Task: estimate the r2SCAN+rVV10 result for the reaction Al-O + HF → Al-F + H-O of one molecule with one Al-O bond in amorphous HfAl2O5 (at one 1.85 Å bond picked for a low transition state, with the attacked Al bonded to 5 O, and the leaving O to 3 Al at angles of 95° and 125° to the bond, before the molecule comes) (remark: a learned potential made the glass).
Answer: Bader charge of the attacked Al 2.50 e and Bader charge of the leaving O -1.65 e

Q: What does r2SCAN+rVV10 give for the reaction Al-N + H2O → Al-OH + H-N of one molecule with one Al-N bond in amorphous Al3O3N (at one 1.88 Å bond picked for a low product, with the attacked Al bonded to 4 O and 1 N, and the leaving N to 4 Al at angles of 89°, 109° and 110° to the bond, before the molecule comes) (remark: a learned potential made the glass)?
A: The Bader charge of the attacked Al is 2.49 e and the Bader charge of the leaving N is -2.37 e.

Q: What does r2SCAN+rVV10 give for the reaction Al-O + H2O → Al-OH + H-O of one molecule with one Al-O bond in vitreous Al2SiO5 (at one 1.92 Å bond picked for a low transition state, with the attacked Al bonded to 5 O, and the leaving O to 3 Al at angles of 124° and 127° to the bond, before the molecule comes) (remark: a learned potential made the glass)?
A: The Bader charge of the attacked Al is 2.51 e and the Bader charge of the leaving O is -1.66 e.

Task: estimate the r2SCAN+rVV10 result for the reaction Al-N + HF → Al-F + H-N of one molecule with one Al-N bond in vitreous AlN (at one 1.86 Å bond picked for a low product, with the attacked Al bonded to 4 N, and the leaving N to 4 Al at angles of 94°, 101° and 139° to the bond, in the product) (remark: a learned potential made the glass; other bonds change too; the molecule falls apart with no barrier; the attacked bond doesn't fully break).
Answer: Bader charge of the attacked Al 2.44 e, Bader charge of the leaving N -2.00 e, Bader charge of the molecule's F -0.94 e and Bader charge of the transferred H 0.36 e

Q: What does r2SCAN+rVV10 give for the reaction Al-O + H2 → Al-H + H-O of one molecule with one Al-O bond in amorphous Al2O3 (at one 1.83 Å bond picked as typical, with the attacked Al bonded to 5 O, and the leaving O to 3 Al at angles of 98° and 107° to the bond, with the molecule beside it, before it reacts) (remark: a learned potential made the glass)?
A: The Bader charge of the attacked Al is 2.50 e, the Bader charge of the leaving O is -1.65 e, the Bader charge of the molecule's attacking H is -0.07 e and the Bader charge of the transferred H is 0.01 e.